Simulation summary

SrKBrI2 [Cmcm], neutral antisite K on the Sr sublattice, 30-atom supercell, elemental reference states
functional: PET-OMat-S+D3(BJ) (machine-learned potential)
energy of formation: 2.2 eV

melilite-type MnSr2Si2O7, neutral vacancy on the Si sublattice, 48-atom supercell, elemental reference states
functional: r2SCAN meta-GGA
energy of formation: 9.9 eV

La3NPBi [P21/m], neutral vacancy on the La sublattice (5-fold site), 24-atom supercell, elemental reference states
functional: r2SCAN+SOC
remark: doubtful: it includes the strain energy of another functional's geometry
energy of formation: 4.9 eV

W3MoSe6Te2 [Imm2], neutral Mo-on-W antisite (next to 6 Se), 24-atom cell, from the pure elements
functional: SevenNet-l3i5 (machine-learned potential)
remark: doubtful: it includes the strain energy of another functional's geometry
energy of formation: -0.4 eV